Calculated properties

| Crystal | Symmetry | Case | Method | Result |
|---|---|---|---|---|
| Zn2BVAs4 | I-4 | Si substituting for B, 1 in 4 | PBEsol | lattice constant a 5.405 Å; lattice constant c 10.91 Å; mean distance from the doped site to its 4 nearest neighbours 2.355 Å; change in volume per atom 2.534 % |
| ordered In0.4Al0.6Sb | P1 | - | PBE | lattice constant a 4.511 Å; lattice constant b 4.512 Å; lattice constant c 18.62 Å |
| SnGeSi | P-3m1 | P replacing Si, 1 in 8 | PBEsol | lattice constant a 4.168 Å; lattice constant c 10.12 Å; mean distance from the doped site to its 4 nearest neighbours 2.465 Å; change in volume per atom -0.171 % |
| Hg2Al3InSe8 | C2 | neutral Se vacancy (site 1 of 4), 28-atom cell, from the pure elements | PBEsol | defect formation energy 2.19 eV |
| AgLiS | Cmcm | (100) surface, 9.0 Å film | LDA | ionization potential 5.40 eV |
| SnO | - | neutral Sn vacancy in a sheet, 36-atom cell | PBE | work function 5.12 eV |
| CdGePAs | R3m | - | SevenNet-l3i5 (machine-learned potential) | bulk modulus 46 GPa |
| NbGeSb(100) surface | P4/nmm | 7.4 Å film | PBE | density of states within about 0.2 eV of the Fermi level 0.779 states/eV per atom |